Calculated properties

[r²SCAN] InNi₂La(112̄0) in No. 166, 4.4 Å thick layer: E_surf = 1.20 J m⁻²
[r²SCAN] Au₅Cr₃ in No. 65, Ti substitutional on Cr (next to 8 Au and 4 Cr), substitution level 1/12 (remark: not the ground state; doubtful): energy of substitution = -1.13 eV
[HSE] HfIrSb in P-42m: calculated band gap = 0.00 eV
[BEEF-vdW] AlZnZr₂(010) in No. 38, 5.0 Å thick layer: workfunction = 3.52 eV
[r2SCAN+D3(BJ)-ATM] V(001) in No. 223, 6.5 Å thick layer: E_surf = 3.17 J m⁻² [experiment: V (bcc, Im-3m): mean surface energy 2.5 J/m²]
[PET-OMat-S (machine-learned potential)] Ru3CoAgAl5 in Cm, Pd substituting for Ru (next to 1 Ag, 7 Al, 2 Co and 4 Ru), 1 in 9: energy of substitution = -0.20 eV
[GGA-PBEsol] CdAg₂SiSeTe₃(010) in No. 8, 17.5 Å thick layer: valence band maximum below the vacuum level = 5.16 eV
[GGA-PBEsol] AgZn2GaO4 in I-42m (remark: doubtful: the gap is so narrow that the bands may be crossed or inverted): calculated minimum direct energy gap = 0.298 eV
[r²SCAN] BaSe₂S in No. 113, K substitutional on Ba, substitution level 1/8: energy of substitution = 3.02 eV
[HSE] Ni₄Pt₄Ge₅Si₃ in No. 8, Co substitutional on Ni (next to 3 Ge and 3 Si), substitution level 1/8: density of states N(E) averaged over approximately EF ± 0.4 eV = 0.238 states/eV per atom
[GGA-PBEsol] GaAlAg₂Mg₂Ba₂ in No. 6: volume = 27.9 Å³ per atom
[GGA-PBEsol] Fe5Co3Pd2 in P4/mmm: density of states N(E) averaged over approximately EF ± 0.2 eV = 0.840 states/eV per atom, spin polarization ratio near the Fermi energy = -66.41 %, largest local magnetic moment (spin contribution) = 3.043 Bohr magnetons